First-principles data

Within r2SCAN, orthorhombic ordered ScNbSn0.5Ge0.5 in Imma is found to have a mean Sn–neighbor distance (9 nearest neighbors) of 2.900 Å.

Within r2SCAN, monoclinic ordered YSn0.75Ge0.25 in Cm is found to have a mean Sn–neighbor distance (9 nearest neighbors) of 3.134 Å and a mean Ge–neighbor distance (9 nearest neighbors) of 3.117 Å.